Computed values

Pb3HgS3Te [Pmm2] by SevenNet-0 (machine-learned potential) -> energy of formation -0.37 eV/atom
NNb2 [P42/mnm] by r2SCAN meta-GGA -> computed band gap 0.00 eV; vs experimental value: NNb2 (phase not stated): band gap 0 eV (a metal, no gap)
Ba2Mg2SeS3 [Pmm2] by r2SCAN+D3(BJ) -> volume 25.8 Å³/atom
AsBa2LuO6 [Fm-3m] by DFT-LDA -> mean electron mass 0.37 m_e